We ran PBEsol on HSE06 geometries on the S-vacancy pair (S_N–Va_Ga) in wurtzite GaN (charge -1, spin 1/2, about C1 symmetry, nucleus: Ga with 4 N at 1.92 to 1.95 Å, 1.94 Å from the atom with the most spin) and found that its CQ(⁶⁹Ga) is 9.74 MHz and its Voronoi spin population of the atom is 0.000 electrons. We ran r2SCAN on HSE06 geometries on Ca on Ga's site next to a vacancy of O in β-Ga2O3 (C2/m) (charge +2, spin 1/2, on the Ga site with 4 O at a mean 1.84 Å and the O site with 3 Ga at a mean 1.91 Å, about C1 symmetry, nucleus: Ga with 4 O at 1.82 to 1.85 Å, 3.33 Å from the atom with the most spin) and found that its CQ(⁶⁹Ga) is 17.0 MHz and its Voronoi spin population of the atom is -0.002 electrons.